We ran r2SCAN+rVV10//rev-vdW-DF2 on atomic Cl adlayer on Si-terminated TaSi2(10-12) (surface cell area 1.53 nm²) (remark: not checked against measurements; the surface itself rearranges; at best metastable in rev-vdW-DF2; may be far too high, as forms that rebuild the surface were set aside) and found that its E_f per adsorbate at 12.4 nm⁻² (average, referenced to Cl2(g)) is -1.72 eV.
We ran optB88-vdW//rev-vdW-DF2 on an adlayer of CH3CH(CH2)CH3 on Al/Sc-terminated Al3Sc(111) (1.16 nm² cell) (remark: not checked against measurements; the surface itself rearranges; at best metastable in rev-vdW-DF2; a forced packing, past saturation; may be far too high, as forms that rebuild the surface were set aside) and found that its average formation energy per adsorbate at a coverage of 6.9 nm⁻², relative to gas-phase CH4 and H2 is 3.40 eV.
We ran RPBE//rev-vdW-DF2 on CH2CHCH2-covered Mo(321) (surface cell area 1.11 nm²) (remark: a forced packing, past saturation) and found that its average formation energy per adsorbate at a coverage of 8.1 nm⁻², relative to gas-phase CH4 and H2 is 4.25 eV.
When an adlayer of hfac on Ir(111) (1.61 nm² cell, hfac: hexafluoroacetylacetonate) is calculated with rev-vdW-DF2 (remark: not checked against measurements; a forced packing, past saturation), the integral formation energy per adsorbate at 3.7 nm⁻² coverage, vs. H2O(g), CH4(g), HF(g) and H2(g) is 9.80 eV.
When an adlayer of atomic P on Si-terminated Mo5Si3(110) (1.01 nm² cell) is calculated with RPBE//rev-vdW-DF2 (remark: not checked against measurements), the average formation energy per adsorbate at a coverage of 1.0 nm⁻², relative to gas-phase PH3 and H2 is -0.95 eV, the average formation energy per adsorbate at a coverage of 4.0 nm⁻², relative to gas-phase PH3 and H2 is -0.91 eV, the average formation energy per adsorbate at a coverage of 6.0 nm⁻², relative to gas-phase PH3 and H2 is -0.76 eV, the average formation energy per adsorbate at a coverage of 8.0 nm⁻², relative to gas-phase PH3 and H2 is -0.49 eV, the average formation energy per adsorbate at a coverage of 11.9 nm⁻², relative to gas-phase PH3 and H2 is -0.20 eV and the average formation energy per adsorbate at a coverage of 13.9 nm⁻², relative to gas-phase PH3 and H2 is -0.11 eV.
When an atomic I adlayer on Si-terminated C49-TiSi2(021) (a < c < b) (surface cell area 1.36 nm²) is calculated with r2SCAN+rVV10//rev-vdW-DF2 (remark: not checked against measurements; the surface itself rearranges), the E_f per adsorbate at 8.8 nm⁻² (average, referenced to I2(g)) is -1.16 eV.
When an adlayer of CoCp on Al/Co-terminated CoAl(110) (surface cell area 1.6 nm²) is calculated with rev-vdW-DF2 (remark: not checked against measurements; the program warned about an electronic state), the E_f per adsorbate at 1.3 nm⁻² (average, referenced to Co(s), CH4(g) and H2(g)) is 4.89 eV, the E_f per adsorbate at 1.9 nm⁻² (average, referenced to Co(s), CH4(g) and H2(g)) is 4.92 eV, the E_f per adsorbate at 3.8 nm⁻² (average, referenced to Co(s), CH4(g) and H2(g)) is 5.33 eV and the E_f per adsorbate at 4.4 nm⁻² (average, referenced to Co(s), CH4(g) and H2(g)) is 5.59 eV.
When an atomic C overlayer on the Al-terminated γ-TiAl(110) surface (surface cell area 1.37 nm²) is calculated with RPBE//rev-vdW-DF2 (remark: not checked against measurements; the surface itself rearranges), the average formation energy per adsorbate at a coverage of 2.2 nm⁻², relative to gas-phase CH4 and H2 is 1.58 eV, the average formation energy per adsorbate at a coverage of 11.0 nm⁻², relative to gas-phase CH4 and H2 is 1.74 eV and the average formation energy per adsorbate at a coverage of 11.7 nm⁻², relative to gas-phase CH4 and H2 is 1.77 eV.
When CH3O overlayer on HfN(100) with both Hf and N exposed (surface cell area 1.03 nm²) is calculated with RPBE//rev-vdW-DF2 (remark: not checked against measurements; the surface itself rearranges; lies above a mixture of thinner and denser layers in rev-vdW-DF2; the program warned about an electronic state), the E_f/adsorbate (mean) at 10.7 per nm², gas references CH4, H2O and H2 is 0.49 eV.
We ran r2SCAN+rVV10//rev-vdW-DF2 on layer of Cl adatoms on the Si-terminated (112) surface of tetragonal WSi2 (surface cell area 1.24 nm²) (remark: not checked against measurements; the surface itself rearranges; lies above a mixture of thinner and denser layers in rev-vdW-DF2; may be far too high, as forms that rebuild the surface were set aside) and found that its E_f per adsorbate at 11.3 nm⁻² (average, referenced to Cl2(g)) is -1.73 eV.
We ran optB88-vdW//rev-vdW-DF2 on an adlayer of CH on Al-terminated Al3Ta(110) (1.4 nm² cell) (remark: not checked against measurements) and found that its average formation energy per adsorbate at a coverage of 0.7 nm⁻², relative to gas-phase CH4 and H2 is 1.36 eV, its average formation energy per adsorbate at a coverage of 2.2 nm⁻², relative to gas-phase CH4 and H2 is 1.31 eV, its average formation energy per adsorbate at a coverage of 4.3 nm⁻², relative to gas-phase CH4 and H2 is 1.43 eV and its average formation energy per adsorbate at a coverage of 6.5 nm⁻², relative to gas-phase CH4 and H2 is 1.52 eV.
When I-covered RhAl(110) surface with Al/Rh termination (atomic I adlayer) (surface cell area 1.01 nm²) is calculated with rev-vdW-DF2 (remark: not checked against measurements; at best metastable in rev-vdW-DF2), the E_f per adsorbate at 8.9 nm⁻² (average, referenced to I2(g)) is -1.08 eV.
When an atomic I adlayer on Si-terminated HfSi(210) (b < c < a) (surface cell area 1.07 nm²) is calculated with RPBE//rev-vdW-DF2 (remark: not checked against measurements), the E_f per adsorbate at 6.5 nm⁻² (average, referenced to I2(g)) is -1.07 eV and the E_f per adsorbate at 7.5 nm⁻² (average, referenced to I2(g)) is -0.83 eV.
We ran optB88-vdW//rev-vdW-DF2 on PtSi(011) (axes b < a < c), Si-terminated, with an atomic O adlayer (surface cell area 1.58 nm²) (remark: not checked against measurements; the surface itself rearranges; may be far too high, as forms that rebuild the surface were set aside) and found that its E_f per adsorbate at 7.6 nm⁻² (average, referenced to O2(g)) is -3.08 eV and its E_f per adsorbate at 10.8 nm⁻² (average, referenced to O2(g)) is -2.96 eV.
When NH2-covered Ni(111) (surface cell area 0.85 nm²) is calculated with optB88-vdW//rev-vdW-DF2 (remark: not checked against measurements; at best metastable in rev-vdW-DF2), the average formation energy per adsorbate at a coverage of 14.2 nm⁻², relative to gas-phase NH3 and H2 is 0.31 eV.
When the (112) facet of tetragonal MoSi2, Si-terminated, with adsorbed NH2 (surface cell area 1.24 nm²) is calculated with r2SCAN+rVV10//rev-vdW-DF2 (remark: not checked against measurements; the surface itself rearranges), the average formation energy per adsorbate at a coverage of 4.8 nm⁻², relative to gas-phase NH3 and H2 is -0.93 eV, the average formation energy per adsorbate at a coverage of 6.5 nm⁻², relative to gas-phase NH3 and H2 is -0.89 eV, the average formation energy per adsorbate at a coverage of 8.1 nm⁻², relative to gas-phase NH3 and H2 is -0.82 eV, the average formation energy per adsorbate at a coverage of 9.7 nm⁻², relative to gas-phase NH3 and H2 is -0.72 eV, the average formation energy per adsorbate at a coverage of 12.9 nm⁻², relative to gas-phase NH3 and H2 is -0.54 eV and the average formation energy per adsorbate at a coverage of 13.7 nm⁻², relative to gas-phase NH3 and H2 is -0.48 eV.
We ran optB88-vdW//rev-vdW-DF2 on the OH adlayer on the Si-terminated RhSi(011) surface (MnP-type structure, axes b < a < c) (surface cell area 1.58 nm²) (remark: not checked against measurements; the surface itself rearranges; at best metastable in rev-vdW-DF2; lies above a mixture of thinner and denser layers in rev-vdW-DF2) and found that its average formation energy per adsorbate at a coverage of 13.3 nm⁻², relative to gas-phase H2O and H2 is -0.72 eV.
We ran r2SCAN+rVV10//rev-vdW-DF2 on B adatom overlayer on Pt(111) (surface cell area 1.29 nm²) and found that its average formation energy per adsorbate at a coverage of 0.8 nm⁻², relative to gas-phase BH3 and H2 is -2.07 eV and its average formation energy per adsorbate at a coverage of 2.3 nm⁻², relative to gas-phase BH3 and H2 is -2.04 eV.
We ran RPBE//rev-vdW-DF2 on NH overlayer on RuAl(110) with both Al and Ru exposed (surface cell area 1.01 nm²) (remark: not checked against measurements) and found that its average formation energy per adsorbate at a coverage of 12.8 nm⁻², relative to gas-phase NH3 and H2 is 0.47 eV.
We ran rev-vdW-DF2 on NH2-covered Rh(211) (surface cell area 1.07 nm²) (remark: the surface itself rearranges) and found that its average formation energy per adsorbate at a coverage of 15.0 nm⁻², relative to gas-phase NH3 and H2 is 0.13 eV.
We ran rev-vdW-DF2 on an adlayer of (CH3)3CN on Si-terminated Mo3Si(110) (2.03 nm² cell) (remark: not checked against measurements) and found that its E_f/adsorbate (mean) at 3.4 per nm², gas references CH4, NH3 and H2 is 2.16 eV and its E_f/adsorbate (mean) at 3.9 per nm², gas references CH4, NH3 and H2 is 2.41 eV.
When O adatom overlayer on Cu(111) (surface cell area 0.9 nm²) is calculated with r2SCAN+rVV10//rev-vdW-DF2 (remark: the surface itself rearranges; at best metastable in rev-vdW-DF2; lies above a mixture of thinner and denser layers in rev-vdW-DF2; may be too high, as it was run without spin; may be far too high, as forms that rebuild the surface were set aside), the E_f per adsorbate at 11.1 nm⁻² (average, referenced to O2(g)) is -1.29 eV.
We ran r2SCAN+rVV10//rev-vdW-DF2 on an adlayer of atomic Sc on Sc/Si-terminated ScSi(010) (axes c < a < b) (surface cell area 1.16 nm²) (remark: not checked against measurements; at best metastable in rev-vdW-DF2; the program warned about an electronic state) and found that its E_f per adsorbate at 12.0 nm⁻² (average, referenced to bulk Sc) is 0.23 eV.
We ran r2SCAN+rVV10//rev-vdW-DF2 on an adlayer of NiCp on Ni-terminated δ-Ni2Si(100) (axes b < a < c) (surface cell area 1.57 nm²) (remark: not checked against measurements; lies above a mixture of thinner and denser layers in rev-vdW-DF2) and found that its E_f per adsorbate at 1.9 nm⁻² (average, referenced to Ni(s), CH4(g) and H2(g)) is 5.04 eV and its E_f per adsorbate at 5.1 nm⁻² (average, referenced to Ni(s), CH4(g) and H2(g)) is 6.32 eV.